When the (10-10) surface of Sr2MgS3 in P-3m1 (14.0 Å film) is calculated with LDA, the ionisation energy is 4.3 eV.